DFT results

1. LaCuGe2 (space group Cmcm), (001) surface, 8.4 Å film: HSE06 calculated band gap 0.0 eV
2. PbO2 (space group Pnma), Mn substituting for Pb, 1 in 8: r2SCAN density of states within about 0.4 eV of the Fermi level 0.119 states/eV per atom, spin polarisation near the Fermi level 66.70 %, net spin moment of the cell 2.973 μB, largest spin moment on one atom 2.535 μB
3. nickel gallium antimonide Ni5Ga2Sb (space group I4/mmm, No. 139), (100) surface plane, d_slab = 9.3 Å: LDA (remark: doubtful: it includes the strain energy of another functional's geometry) surface energy 1.8 J/m2
4. Ru2NiGeSi2 (space group P4/mmm, No. 123): BEEF-vdW (remark: doubtful: it includes the strain energy of another functional's geometry) formation energy -0.4 eV/atom
5. zirconium rhodium germanide Zr4RhGe (space group I422, No. 97): r2SCAN+SOC density of states within about 0.4 eV of the Fermi level 0.936 states/eV per atom
6. V4Mo3 intermetallic (space group R-3m, No. 166), (0001) surface plane, d_slab = 18.6 Å: r2SCAN density of states within about 0.2 eV of the Fermi level 0.895 states/eV per atom
7. MnNi2Al3 intermetallic (space group P4/mmm, No. 123): MACE-MPA-0 (machine-learned potential) volume 12 Å³/atom
8. TiHf5C5N (space group P2/m, No. 10), neutral hydrogen at an interstitial site, 24 atoms/cell: r2SCAN density of states within about 0.4 eV of the Fermi level 0.162 states/eV per atom
9. HfNb5Mn4Ru2 (space group Imm2), middle pair: BEEF-vdW (remark: doubtful: it includes the strain energy of another functional's geometry) interaction energy of the pair (negative for attraction) -0.237 eV
10. Sc4Ru3Ga intermetallic (space group R-3m, No. 166), (10-10) surface plane, d_slab = 6.5 Å: rMS-RPBEl density of states within about 0.2 eV of the Fermi level 0.649 states/eV per atom
11. Au2Cu13 intermetallic (space group P-1, No. 2), cadmium incorporated on the gold sublattice, on 1 of 4 sublattice sites: r2SCAN-L (remark: doubtful: it includes the strain energy of another functional's geometry) substitution energy 0.3 eV
12. SrAg2Al2 intermetallic (space group Cmme, No. 67), tin incorporated on the aluminum sublattice (4-fold site), on 1 of 12 sublattice sites: optB88-vdW density of states within about 0.4 eV of the Fermi level 0.472 states/eV per atom